1. bare C54-TiSi2(001) surface relative to amorphous HfO2 (OH density 6.7 nm⁻²), initial uptake of tetrakis(dimethylamido)hafnium after the inhibitor pyridine (100 Pa; a full layer wherever it stays), precursor at 10 Pa: transition-state theory on rev-vdW-DF2//r2SCAN+rVV10 (no better than guessing on published processes) (remark: this method missed its lab check on sticking probabilities; first steps on ideal surfaces, not a film's selectivity; one patch of a glass that a learned potential made; the slab has a lower form; this approach missed its lab check on selectivity; uptake on TiSi2(001) is rough) log10 of the uptake rate on TiSi2(001) over that on HfO2 at 150 °C -32.7, log10 of the uptake rate on TiSi2(001) over that on HfO2 at 250 °C -28.6, log10 of the uptake rate on TiSi2(001) over that on HfO2 at 350 °C -25.6